First-principles data

Si-terminated (112) slab of tetragonal WSi2 with W substituted at one Si site 2.5 Å below the surface / RPBE on rescaled rev-vdW-DF2 geometries (remark: the same calculation in rev-vdW-DF2 missed its lab check on pure metals) / substitutional energy of W at the Si site (μ_W and μ_Si from the pure solids): 1.95 eV / segregation energy relative to the equivalent site 4.4 Å below the surface (negative if this site is favored): -0.31 eV
N in place of one Rh atom 1.2 Å below the Rh(110) surface, N relaxes off the site / BEEF-vdW on rescaled rev-vdW-DF2 geometries (remark: the same calculation in rev-vdW-DF2 missed its lab check on pure metals; metastable, as a structure with a displaced host atom lies lower) / formation energy of substitutional N at the Rh site relative to NH3(g) − 3/2 H2(g) and Rh(s): 1.88 eV / segregation energy relative to the equivalent site 5.2 Å below the surface (negative if this site is favored): -1.54 eV
Al/Ni-terminated NiAl(110) with one Al atom 4.2 Å below the surface replaced by N, N displaced from the lattice site after relaxation / rev-vdW-DF2 (remark: this method missed its lab check on pure metals) / formation energy of substitutional N at the Al site relative to NH3(g) − 3/2 H2(g) and Al(s): 4.18 eV
Ag in place of one Al atom in the top plane of the Al/Rh-terminated RhAl(110) surface / RPBE on rescaled rev-vdW-DF2 geometries (remark: the same calculation in rev-vdW-DF2 missed its lab check on pure metals) / substitutional energy of Ag at the Al site (μ_Ag and μ_Al from the pure solids): 1.71 eV / segregation energy relative to the equivalent site 4.3 Å below the surface (negative if this site is favored): -1.03 eV
Sn in place of one Co atom 3.0 Å below the Co/Si-terminated CoSi(100) surface / rev-vdW-DF2 (remark: this method missed its lab check on pure metals; the clean slab may be magnetic; metastable, as a structure with a displaced host atom lies over 1 eV lower) / substitution energy (Sn taken from solid α-Sn, Co returned to ferromagnetic solid Co): 3.94 eV
one H atom replacing one Al atom 1.1 Å under the Al-terminated (110) face of Al3Ta, H sits at the side of the vacancy, whose formation is included / r2SCAN+rVV10 on rescaled rev-vdW-DF2 geometries (remark: the same calculation in rev-vdW-DF2 missed its lab check on pure metals) / substitution energy (H taken from gaseous ½ H2, Al returned to solid Al): 1.96 eV / segregation energy relative to the equivalent site 4.0 Å below the surface (negative if this site is favored): 0.00 eV
Co(0001) (FM state) with Ti on one Co site 4.0 Å deep / RPBE on rescaled rev-vdW-DF2 geometries (remark: the same calculation in rev-vdW-DF2 missed its lab check on pure metals) / E_f(Ti_Co) vs. solid Ti and FM bulk Co: -0.51 eV
amorphous Cu50Zr50 with one Cu atom replaced by Rh, averaged over the different sites / r²SCAN (remark: not checked against measurements; a learned potential made the glass) / substitution energy with bulk Rh and bulk Cu as reference states: -1.27 eV